First-principles data

Compound  System  Theory  Remark  Minimum Ru–H bond length [Å]  Longest Ru–H bond length [Å]  d_min(Ru–Ru) [Å]  Maximum Ru–Ru bond length [Å]  d(Ru–O_ads) [Å]
Ru(0001) with 1 ML of H in fcc sites  surface Ru atom (bonded to 2 H and 9 Ru, and to O of the adsorbate; level with the adsorbate-free surface's top heavy atom; one of 3 alike) beside reacted butanal (turned into C4H9O (with H from the slab, on Ru)), θ = 0.99 nm⁻²  r2SCAN+rVV10  other products may be lower  1.87  1.88  2.61  2.75  2.14